Calculated properties

monoclinic zirconia in No. 14, silicon–germanium defect pair (Si(Zr)–Ge(Zr)), charge +1, C1 symmetry / HSE06 at r2SCAN's lattice / mean distance from Si to 4 O neighbours (for the defect's Si) 1.655 Å
otherwise H-covered Si(110), band of the bend of GeH bonded to Ge and two Si (2 modes per cell) at the reacting site before the step CH3* + H* → CH4(g) (at two bonded surface atoms (Ge-CH3 and Ge-H)), 1.3 nm² cell / PBEsol (remark: not checked against measurements; rough, from few k-points) / infrared intensity (per cell, summed over both in-plane directions) 450 km/mol
clean C54-TiSi₂(001), surface Ti atom (bonded to 8 Si, and to C of the adsorbate; 0.1 Å above the adsorbate-free surface's top heavy atom) beside intact adsorbed BMe3, coverage 0.64 per nm² / RPBE ΔSCF on r2SCAN+rVV10 geometries (remark: its lab check passed, but had no case like this; the thin slab distorts; the surface is metastable, as it has a lower form; its calibration, in a metal, may not carry over; a bond of the surface opens) / core-level Ti 2p3/2 binding energy (from the Fermi level, calibrated to one measured line) 454.11 eV
Al(111) (clean), band of the bend of CH bonded to two C and Ru (mixed with the C-C stretch of CH bonded to two C and Ru; the highest in wavenumber of 6 such; 2 modes per cell) at the reacting site after the step RuCp2 → Ru(C5H5)* + C5H5*, 1.1 nm² cell / r2SCAN+rVV10 (remark: the product may have lower forms) / share of the named motion in the band 53 %
reaction (CH3)2NNH2* → N(CH3)2* + NH2* on Ru(0001) precovered with 1.3 hfac per nm², 1.59 nm² cell, hfac: hexafluoroacetylacetonate / optB88-vdW//rev-vdW-DF2 (remark: the same calculation in rev-vdW-DF2 missed its lab check on clean surfaces' barriers; the clean surface's cell may differ in width) / energy of the transition state less that on the clean surface, both relative to the gas -0.54 eV
amorphous Ga-Zn oxide (Ga:Zn = 1:2), H atom (of a hydroxyl; nearest O at 0.968 and 2.71 Å; its O has Zn at 2.06 Å (which has 4 O), Zn at 2.08 Å (4 O), Zn at 2.08 Å (4 O)) at interstitial H (charge -1; as a hydroxyl; nearest metals Zn at 2.4 Å, Zn at 2.6 Å, Zn at 2.6 Å, Zn at 2.6 Å and Zn at 2.7 Å) / LAK on r2SCAN geometries (remark: such values missed their lab check, which had only other elements; a learned potential made the glass; metals trap two of the electrons, and in HSE06 such forms are almost never as stable as charge +1; includes a lasting rearrangement of the glass) / quadrupole coupling C_Q of ²H 0.294 MHz / field-gradient asymmetry η 0.04
the aqueous cleavage of the Si-N bond of Si(OH)3-NHSiH3 (a cluster model of silicon nitride) by HF, no further explicit waters, etchant at 1 mol/L, associative path / ωB97M-V/SMD//B3LYP-D4 (remark: this method missed its lab check; ωB97M-V's Si-N barriers are far below those from measured etch rates) / gas-phase electronic part of the Gibbs energy barrier at 25 °C 30.8 kJ/mol / continuum solvation part of the Gibbs energy barrier at 25 °C -27.4 kJ/mol / zero-point part of the Gibbs energy barrier at 25 °C 15.3 kJ/mol / thermal enthalpy part of the Gibbs energy barrier at 25 °C -4.3 kJ/mol / entropic (-TΔS) part of the Gibbs energy barrier at 25 °C 35.8 kJ/mol
Ti2AlN in P63/mmc, Cl trapped at a vacancy of N, Cl next to 6 Ti, including the vacancy's formation, Cl taken from HCl with release of H2, removed N referred to the pure element / PBEsol on rescaled r2SCAN geometries (remark: not checked against measurements) / solution energy (without zero-point energy) 5.26 eV / solution energy (with zero-point energy from r2SCAN) 5.29 eV
N-decorated O vacancy near the interface of amorphous Al₂O₃ on amorphous InGa₃Zn₂O₈, 5.2 Å into the amorphous Al2O3 from interface 1 / HISS (remark: one site in one model; a metastable level in HSE06; the defect moves or rebonds away from this site; includes a wider rearrangement of the stack; the same calculation in HSE06 missed its lab check) / transition level above valence band of amorphous InGa3Zn2O8 (+5/+4) 2.63 eV
GaN(101̄0) (clean surface), Mg atom (bonded to 4 C, and to 2 N of the surface) of intact adsorbed MgCp2, coverage 1.01 per nm² / r2SCAN ΔSCF on r2SCAN+rVV10 geometries (remark: not checked against measurements; partly dissociated, with a bond stretched by over 18%) / core-level Mg 2p3/2 binding-energy shift (relative to Mg bonded to 10 C in gaseous MgCp2) -0.79 eV / initial-state part of the Mg 2p3/2 shift (relative to Mg bonded to 10 C in gaseous MgCp2) 0.76 eV / final-state (screening) part of the Mg 2p3/2 shift (relative to Mg bonded to 10 C in gaseous MgCp2) -1.55 eV
homogeneous gas reaction in which PtH₃F₃ and BH₃ swap ligands to yield PtH₄F₂ and BH₂F / ωB97X-D3(BJ) (remark: a species has a lower, rearranged form; a species is a high-lying triplet, not what would really form) / Pt-H distance (new bond in the first product) 1.61 Å / Pt-H Mayer bond order (new bond in the first product) 0.74 / Hirshfeld charge on the Pt in the first product 0.53 e
cubic La2O3 in Ia-3, N on O's site / r2SCAN (remark: this charge state isn't settled) / Bader charge of the N atom (defect charge +5) 0.42 e / Bader charge of the N atom (defect charge +4) 0.08 e / Bader charge of the N atom (defect charge +2) -0.60 e / Bader charge of the N atom (defect charge 0) -1.34 e / Bader charge of the N atom (defect charge -1) -1.76 e
the aqueous cleavage of the Si-Si bond of SiH2(SiH3)-SiH3 (a cluster model of silicon) by OH⁻, 6 further explicit waters, etchant at 1 mol/L, associative path / r2SCAN-D4/SMD//B3LYP-D4 (remark: this method missed its lab check) / Gibbs energy of the reactant complex relative to the separated reactants (25 °C) 29.1 kJ/mol / Gibbs energy of the first transition state relative to the separated reactants (Si-O forms, 25 °C) 49.9 kJ/mol / Gibbs energy of the first intermediate relative to the separated reactants (adduct, 25 °C) 38.0 kJ/mol / Gibbs energy of the second transition state relative to the separated reactants (Si-Si breaks, 25 °C) 62.1 kJ/mol / Gibbs energy of the second intermediate relative to the separated reactants (with the bond broken and a new group on the center, 25 °C) 43.1 kJ/mol / Gibbs energy of the third transition state relative to the separated reactants (H transfer, 25 °C) 34.7 kJ/mol
a free-standing (001) film of 6 cation layers cut from antipolar orthorhombic (Pbca) Hf0.5Zr0.5O2, indexed on a 10.0 × 5.2 × 5.1 Å cell, Hf and Zr in alternate planes, bare, doped with 2 Gd for Hf and 1 O vacancy per 53 Å² cell, dopants in the outermost cation layer / r2SCAN+rVV10 (remark: this method missed its lab check; includes a lasting rearrangement of the host; the doped film is only metastable with the dopants in the middle; includes a rearrangement of a face with the dopants in the middle) / segregation energy from the film's middle (negative if favorable) -0.768 eV per Gd
bixbyite In2O3 in Ia-3, Zr on In's site next to interstitial F, charge +1, spin 1/2, on the In site with 6 O at a mean 2.19 Å, about C1 symmetry, nucleus: Zr with 6 O at 2.08 to 2.19 Å and 1 F at 2.09 Å, part of the defect, 2.14 Å from the atom with the most spin / PBEsol on HSE06 geometries (remark: a lower, rearranged state exists) / quadrupole coupling eQVzz/h of ⁹¹Zr 29.8 MHz / net spin on the atom (in its Voronoi cell) -0.011 electrons
4H-SiC (P63mc) with Mn on 6.25% of the Si sites (3.0×10²¹ cm⁻³), periodic array of neutral dopants, site beside 4 C (quasi-cubic), at the undoped r2SCAN lattice, site symmetry 3m, no spin-orbit coupling / TASK on r2SCAN geometries (remark: not checked against measurements; another form is close in energy, and other methods may prefer it) / mean energy of the lowest minority-spin Mn d level in the conduction band (above the valence band edge) 3.61 eV / bottom of the lowest minority-spin Mn d level in the conduction band (above the valence band edge) 2.96 eV / top of the lowest minority-spin Mn d level in the conduction band (above the valence band edge) 4.14 eV / filling of the lowest minority-spin Mn d level in the conduction band 0.0 % / share on Mn of the lowest minority-spin Mn d level in the conduction band 76 %
O loss from adsorbed CH₂C(O)CHCCH to give CH₂CCHCCH* and O* on Al/Ir-terminated IrAl(110) with 11.7 atoms/nm² of predeposited Al, 1.02 nm² cell / r2SCAN+rVV10//rev-vdW-DF2 (remark: the same calculation in rev-vdW-DF2 missed its lab check on clean surfaces' barriers; the surface itself rearranges) / activation barrier from the adsorbed reactant 1.45 eV
amorphous Ga-Zn oxide (Ga:Zn = 1:5), O atom (neighbours Ga at 1.86 Å (which has 5 O), Ga at 1.90 Å (4 O), Zn at 2.04 Å (4 O), Zn at 2.17 Å (4 O)), defect-free, quenched sample 6 / r2SCAN ΔSCF (remark: not checked against measurements; a learned potential made the glass) / core-level O 1s binding-energy shift (relative to its element's mean in the defect-free film) 0.91 eV
polar orthorhombic Hf₀.₅Zr₀.₅O₂ (space group Pca2₁), clamped to the polar phase's (011) plane at +2% biaxial strain, in its own lowest orientation, one quasi-random Hf16Zr16O64 cell / r2SCAN+rVV10 / effective coordination number of Hf 6.6 / mean bond length of Hf 2.142 Å / effective coordination number of Zr 6.6 / mean bond length of Zr 2.154 Å / effective coordination number of O 3.4 / mean bond length of O 2.148 Å
zinc-blende SiGe in F-43m, Ga on Si's site next to Ga on Si's site, an ordered alloy, charge -1, spin 1/2, about C2v symmetry, nucleus: Ge with 3 Si at 2.39 to 2.40 Å and 1 Ga at 2.45 Å, 3.92 Å from the atom with the most spin, mean of 2 alike / r2SCAN on HSE06 geometries (remark: the cell is far too small for this state) / net spin on the atom (in its Voronoi cell) 0.046 electrons
bare rutile GeO₂(110), ordered monolayer of the amine C10H6F17N (R-NH2 → RNH2*, R = 1H,1H,2H,2H-perfluorodecyl), 2.24 molecules per nm², 2 per cell / BEEF-vdW on rev-vdW-DF2 geometries (remark: not checked against measurements; sensitive to the slab's thickness) / reaction energy per molecule (from the uncoated surface and the gas, negative if favourable) -2.25 eV
B1 magnesium oxide, iron replacing magnesium (Fe(Mg)), net spin 4 μB at charge +2 and 5 μB at charge +1 / DD-r2SCAN / mass-weighted displacement ΔQ between the charge states (+2/+1) 1.53 amu^½ Å / largest displacement of an atom between the charge states (+2/+1) 0.15 Å
HfO2 in Pca21, F on O's site next to N on O's site, charge -1, spin 1/2, on the O site with 3 Hf at a mean 2.10 Å and the O site with 4 Hf at a mean 2.18 Å, about C1 symmetry, nucleus: O with 3 Hf at 2.03 to 2.15 Å, 2.15 Å from the atom with the most spin / HSE06 (remark: this charge is never the stable one; the electron may be partly the host's own) / principal ¹⁷O hyperfine value (smallest in size) -9.66 MHz / principal ¹⁷O hyperfine value (middle in size) -9.92 MHz / principal ¹⁷O hyperfine value (largest in size) -26.0 MHz / core-polarization part of the isotropic ¹⁷O hyperfine coupling 3.71 MHz
a-InGaZnO₄ (cooling rate 3 K/ps), O atom (bonded to 2 In and 2 Zn at 1.88 to 2.43 Å), defect-free, quenched sample 6 / r2SCAN with semicore states (remark: such values missed their lab check; a learned potential made the glass) / quadrupole coupling C_Q of ¹⁷O 4.18 MHz
amorphous indium-gallium oxide (1:1 In:Ga), O atom (bonded to 2 In and 1 Ga; 2.67 Å from the defect) at interstitial H (charge -1; as H on metal; nearest metals In at 1.8 Å, In at 2.2 Å, In at 2.5 Å, Ga at 3.0 Å and Ga at 3.2 Å) / r2SCAN (remark: such values missed their lab check; a learned potential made the glass; usually not the lowest form at this charge) / quadrupole coupling C_Q of ¹⁷O 4.85 MHz / field-gradient asymmetry η 0.43
amorphous In-Ga-Zn oxide (In:Ga:Zn = 2:3:1), O atom (bonded to 2 In and 2 Ga; to 1 In and 2 Ga without the defect; 2.95 Å from the defect) at an O vacancy holding one H (charge -1; as H on metal; the missing O was bonded to 3 In; nearest metals In at 1.8 Å, In at 2.3 Å, In at 2.5 Å, Zn at 2.9 Å and Ga at 3.0 Å) / LAK on r2SCAN geometries (remark: such values missed their lab check; a learned potential made the glass; metals trap two of the electrons, and in HSE06 such forms are almost never as stable as charge +1) / quadrupole coupling C_Q of ¹⁷O -3.26 MHz
a Si dangling bond (backed by three Si) with P in place of the Si near the interface of HfSiO4 on Si(001), 0.7 Å into the Si from interface 1, the upper (001) face of Si against HfSiO4 / r2SCAN (remark: one site in one model; shallow levels aren't counted) / stable charge across the gap of Si 0.00 e
N on O's site near the interface of amorphous HfO2 on amorphous InGaZn4O7, 0.7 Å into the amorphous HfO2 from interface 2, at a site bonded to 3 Hf, Fermi level at the VBM of amorphous InGaZn4O7, against N2 molecules and O2 molecules / r2SCAN (remark: one site in one model; the defect moves or rebonds away from this site; not converged with the cell's size; its depth differs with its charge; not checked against measurements) / formation energy (charge +4) -0.35 eV
Hf(HCl)(NH)Cl* formation from Hf(NH₂)Cl₂* on Hf/N-terminated HfN(100) / rev-vdW-DF2 (remark: this method missed its lab check; the path's real top is probably higher; only an estimate, as no saddle converged) / activation barrier from the adsorbed reactant 2.22 eV
the gas-phase protolysis Pt(MeCp)(CH3)3 + CH3SH → Pt(CH3S)(CH3)3 + MeCpH, MeCpH: 1-methylcyclopentadiene / ωB97X-D3(BJ) / reaction entropy at 298 K and 1 bar 22.9 J/(mol K) / zero-point contribution to the reaction enthalpy 4.3 kJ/mol
Hf₀.₅Zr₀.₅O₂ in the antipolar orthorhombic Pbca structure with a non-compensated O vacancy content of 1.56% (per O site), clamped to the polar phase's (111) plane at -2% biaxial strain, in its own lowest orientation, one quasi-random Hf16Zr16O63 cell / r2SCAN+rVV10 (remark: not checked against measurements) / shortest edge of the pseudocubic cell 4.983 Å / middle edge of the pseudocubic cell 5.020 Å / longest edge of the pseudocubic cell 5.201 Å
amorphous indium-zinc oxide (1:2 In:Zn), O atom (bonded to 1 In and 3 Zn; 3.62 Å from the defect) at an O vacancy (charge 0; the missing O was bonded to 3 In and 2 Zn; nearest metals Zn at 1.6 Å, In at 1.9 Å, In at 2.4 Å, Zn at 2.4 Å and In at 2.7 Å) / r2SCAN (remark: not checked against measurements; a learned potential made the glass; includes a lasting rearrangement of the glass; with the core hole its sign may differ) / initial-state O 1s binding-energy shift (relative to its element's mean in the defect-free film) -0.12 eV / initial-state O 1s binding-energy shift (relative to the same atom without the defect) -0.19 eV